DFT results

DFT-PBEsol run on CdMgSeTe in #25 finished: hole mass (harmonic mean over directions) = 0.293 m_e
DFT-PBEsol run on PtRbCsI6 in #216, biaxial ε∥ = -0.8%, (111) plane (remark: doubtful: the gap is so narrow that the bands may be inverted) finished: hole mass (harmonic mean over directions) = 0.724 m_e